Computed values

Q: What does HSE06 on r2SCAN geometries give for an O atom (bonded to 4 Zn; 2.83 Å from the defect) at interstitial H (charge -1; as H on metal; nearest metals Zn at 1.7 Å, Zn at 1.7 Å, Zn at 2.6 Å, Zn at 2.8 Å and Zn at 3.3 Å) in glassy InGaZnO4 (remark: such values missed their lab check; a learned potential made the glass; usually not the lowest form at this charge; includes a lasting rearrangement of the glass)?
A: The nuclear quadrupole coupling constant C_Q of ¹⁷O is 2.98 MHz.